Task: estimate the r²SCAN+rVV10 result for isolated Ru atom on defective free-standing ML 1H-MoTe$_2$ (one V_Te, upper Te sublayer) (where it lands from below) (remark: this method missed its lab check).
Answer: z (mid-plane of the sheet = 0) -2.81 Å

Q: What does r²SCAN+rVV10 give for single W adatom on a free-standing h-BN monolayer containing a single N vacancy (where it lands from above) (remark: this method missed its lab check)?
A: The z (mid-plane of the sheet = 0) is 1.74 Å.

Q: What does rev-vdW-DF2 give for single Zn atom on unsupported 1H-phase TaS$_2$ monolayer with one substitutional O at an upper-face S site (where it lands from above) (remark: the same calculation in r2SCAN+rVV10 missed its lab check)?
A: The z (mid-plane of the sheet = 0) is 2.57 Å.

Task: estimate the r²SCAN+rVV10 result for one aluminum atom on an unsupported GaSe monolayer with one selenium vacancy on the upper side (at its deepest site) (remark: a lower state that displaces an atom of the sheet isn't counted).
Answer: z (mid-plane of the sheet = 0) 0.44 Å, q$_{Bader}$(Al) 1.68 e, local magnetic moment on the Al atom from Hirshfeld partitioning 0.18 Bohr magnetons, total magnetic moment 1 Bohr magnetons, nearest-neighbour Al–Ga distance 2.42 Å and nearest-neighbour Al–Se distance 2.54 Å

Task: estimate the r²SCAN+rVV10 result for one platinum atom on an unsupported 1T-phase PtSe$_2$ monolayer with one selenium vacancy on the upper side (where it lands from below) (remark: this method missed its lab check).
Answer: z (mid-plane of the sheet = 0) -2.32 Å

Q: What does rev-vdW-DF2 give for isolated Li atom on defective free-standing ML 1H-TaS$_2$ (one V_S, upper S sublayer) (where it lands from below) (remark: the same calculation in r2SCAN+rVV10 missed its lab check)?
A: The z (mid-plane of the sheet = 0) is -3.01 Å.

Task: estimate the r²SCAN+rVV10 result for single Rh atom on unsupported 1H-phase WS$_2$ monolayer with one substitutional O at an upper-face S site (where it lands from above) (remark: this method missed its lab check).
Answer: z (mid-plane of the sheet = 0) 2.65 Å

Q: What does r²SCAN+rVV10 give for one Ag atom on free-standing monolayer h-BN with a 21.8° tilt boundary of pentagons and heptagons, with N-N bonds (at the transition state for passing through)?
A: The z (mid-plane of the sheet = 0) is 0.16 Å, the q$_{Bader}$(Ag) is 0.68 e, the local magnetic moment on the Ag atom from Hirshfeld partitioning is 0.30 Bohr magnetons, the total magnetic moment is 1 Bohr magnetons, the nearest-neighbour Ag–N distance is 2.00 Å and the nearest-neighbour Ag–B distance is 2.14 Å.

Task: estimate the rev-vdW-DF2 result for isolated Ir atom on defective free-standing ML 1H-TaS$_2$ (one V_S, upper S sublayer) (where it lands from above) (remark: the same calculation in r2SCAN+rVV10 missed its lab check).
Answer: z (mid-plane of the sheet = 0) 1.57 Å

Q: What does r²SCAN+rVV10 give for one molybdenum atom on an unsupported 1T-phase PtS$_2$ monolayer with one sulfur vacancy on the upper side (where it lands from above) (remark: this method missed its lab check)?
A: The z (mid-plane of the sheet = 0) is 1.33 Å.

Task: estimate the r²SCAN+rVV10 result for one Rh atom on substrate-free monolayer 1H-MoS$_2$ with a Mo-centred vacancy including three of its first-shell S atoms (cut from the top face) (where it lands from above) (remark: this method missed its lab check).
Answer: z (mid-plane of the sheet = 0) 0.02 Å

Task: estimate the r²SCAN+rVV10 result for isolated Cu atom on defective free-standing ML 1H-MoSe$_2$ (one V_Se, upper Se sublayer) (where it lands from above) (remark: this method missed its lab check).
Answer: z (mid-plane of the sheet = 0) 1.74 Å

Q: What does r²SCAN+rVV10 give for one Ru atom on substrate-free monolayer 1H-MoS$_2$ with a Mo-centred vacancy including three of its first-shell S atoms (cut from the top face) (where it lands from above) (remark: this method missed its lab check)?
A: The z (mid-plane of the sheet = 0) is -0.03 Å.

Q: What does r²SCAN+rVV10 give for isolated Na atom on defective free-standing ML 1H-MoS$_2$ (one V_S, upper S sublayer) (where it lands from below) (remark: this method missed its lab check)?
A: The z (mid-plane of the sheet = 0) is -3.57 Å.

Q: What does r²SCAN+rVV10 give for one Sb atom on substrate-free monolayer 1H-MoS$_2$ with a Mo-centred vacancy including three of its first-shell S atoms (cut from the top face) (where it lands from above) (remark: this method missed its lab check)?
A: The z (mid-plane of the sheet = 0) is 1.77 Å.

Q: What does r²SCAN+rVV10 give for one Ne atom on free-standing monolayer 1H-MoS2 with O in place of one S of the upper face (in its physisorption well on the upper side)?
A: The height above the sheet's mid-plane is 3.93 Å, the in-plane radial distance r from the defect center is 0.62 Å, the q$_{Bader}$(Ne) is -0.01 e, the d$_{min}$(guest Ne–sheet O) is 2.91 Å, the d$_{min}$(guest Ne–sheet S) is 3.46 Å and the d$_{min}$(guest Ne–sheet Mo) is 4.09 Å.

Q: What does r²SCAN+rVV10 give for one rhodium atom on an unsupported InSe monolayer with one selenium vacancy on the upper side (at the transition state for passing through)?
A: The z (mid-plane of the sheet = 0) is -3.25 Å, the q$_{Bader}$(Rh) is -0.01 e, the local magnetic moment on the Rh atom from Hirshfeld partitioning is 0.85 Bohr magnetons, the total magnetic moment is 1 Bohr magnetons, the nearest-neighbour Rh–Se distance is 2.40 Å and the nearest-neighbour Rh–In distance is 2.47 Å.

Task: estimate the r²SCAN+rVV10 result for one F atom on free-standing monolayer 1H-MoS2 with O in place of one S of the upper face (at the transition state for passing through).
Answer: height above the sheet's mid-plane -1.55 Å, q$_{Bader}$(F) -0.73 e, magnetic moment in the PAW sphere of F 0.08 μB, d$_{min}$(guest F–sheet S) 2.23 Å, d$_{min}$(guest F–sheet Mo) 2.31 Å and largest sheet-atom displacement 0.47 Å

Task: estimate the r²SCAN+rVV10 result for single Ir atom on unsupported 1H-phase MoS$_2$ monolayer with one substitutional O at an upper-face S site (at the transition state for passing through).
Answer: z (mid-plane of the sheet = 0) 0.98 Å, q$_{Bader}$(Ir) 0.04 e, local magnetic moment on the Ir atom from Hirshfeld partitioning 0.02 Bohr magnetons, total magnetic moment 1 Bohr magnetons, nearest-neighbour Ir–S distance 2.24 Å and nearest-neighbour Ir–Mo distance 2.41 Å

Task: estimate the r²SCAN+rVV10 result for single Co atom on unsupported 1H-phase MoTe$_2$ monolayer with one substitutional O at an upper-face Te site (at its deepest site).
Answer: z (mid-plane of the sheet = 0) 1.06 Å, q$_{Bader}$(Co) 0.25 e, local magnetic moment on the Co atom from Hirshfeld partitioning 1.15 Bohr magnetons, total magnetic moment 1 Bohr magnetons, nearest-neighbour Co–O distance 1.81 Å and nearest-neighbour Co–Mo distance 2.21 Å

Task: estimate the r²SCAN+rVV10 result for single Pd atom on a suspended 1T-PtSe$_2$ monolayer containing a single Pt vacancy (at its deepest site) (remark: a much deeper state that heals the lattice may be missing).
Answer: z (mid-plane of the sheet = 0) 0.14 Å, q$_{Bader}$(Pd) 0.24 e, local magnetic moment on the Pd atom from Hirshfeld partitioning 0.00 Bohr magnetons, total magnetic moment 0 Bohr magnetons and nearest-neighbour Pd–Se distance 2.48 Å

Task: estimate the r²SCAN+rVV10 result for single Al atom on unsupported 1H-phase WSe$_2$ monolayer with one substitutional O at an upper-face Se site (where it lands from above) (remark: this method missed its lab check).
Answer: z (mid-plane of the sheet = 0) 2.87 Å

Q: What does r²SCAN+rVV10 give for one magnesium atom on an unsupported 1T-phase HfSe$_2$ monolayer with one selenium vacancy on the upper side (where it lands from above) (remark: this method missed its lab check)?
A: The z (mid-plane of the sheet = 0) is 2.07 Å.

Q: What does r²SCAN+rVV10 give for one In atom on free-standing monolayer 1H-WSe2 with O in place of one Se of the upper face (where it lands from above) (remark: this method missed its lab check)?
A: The z (mid-plane of the sheet = 0) is 3.30 Å.

Task: estimate the r²SCAN+rVV10 result for one iridium atom on an unsupported 1T-phase PtSe$_2$ monolayer with one selenium vacancy on the upper side (at the transition state for passing through).
Answer: z (mid-plane of the sheet = 0) -2.46 Å, q$_{Bader}$(Ir) 0.06 e, nearest-neighbour Ir–Se distance 2.37 Å, nearest-neighbour Ir–Pt distance 2.84 Å and sheet distortion energy (E$_{dist}$) 1.39 eV

Task: estimate the rev-vdW-DF2 result for isolated Zr atom on defective free-standing ML 1H-NbS$_2$ (one V_S, upper S sublayer) (where it lands from below) (remark: the same calculation in r2SCAN+rVV10 missed its lab check).
Answer: z (mid-plane of the sheet = 0) -2.53 Å

Q: What does r²SCAN+rVV10 give for one Cu atom on free-standing monolayer GaSe with one Se vacancy in the upper face (where it lands from above) (remark: this method missed its lab check)?
A: The z (mid-plane of the sheet = 0) is 2.19 Å.

Task: estimate the r²SCAN+rVV10 result for one manganese atom on an unsupported 1T-phase HfSe$_2$ monolayer with one selenium vacancy on the upper side (where it lands from below) (remark: this method missed its lab check).
Answer: z (mid-plane of the sheet = 0) -1.72 Å

Q: What does r²SCAN+rVV10 give for isolated K atom on defective free-standing ML 1H-MoS$_2$ (one V_S, upper S sublayer) (where it lands from below) (remark: this method missed its lab check)?
A: The z (mid-plane of the sheet = 0) is -4.01 Å.

Q: What does r²SCAN+rVV10 give for one Sb atom on substrate-free monolayer 1H-MoSe$_2$ with a Mo-centred vacancy including three of its first-shell Se atoms (cut from the top face) (where it lands from above) (remark: this method missed its lab check)?
A: The z (mid-plane of the sheet = 0) is 1.72 Å.

Q: What does r²SCAN+rVV10 give for one aluminum atom on an unsupported 1T-phase ZrS$_2$ monolayer with one sulfur vacancy on the upper side (where it lands from above) (remark: this method missed its lab check)?
A: The z (mid-plane of the sheet = 0) is 2.15 Å.

Q: What does r²SCAN+rVV10 give for one Au adatom on free-standing monolayer h-BN carrying a single Stone-Wales defect (at the transition state for passing through) (remark: the atom heals the defect)?
A: The z (mid-plane of the sheet = 0) is -2.43 Å, the q$_{Bader}$(Au) is -0.13 e, the local magnetic moment on the Au atom from Hirshfeld partitioning is 0.80 Bohr magnetons, the total magnetic moment is 1 Bohr magnetons, the nearest-neighbour Au–N distance is 2.37 Å and the sheet distortion energy (E$_{dist}$) is 1.51 eV.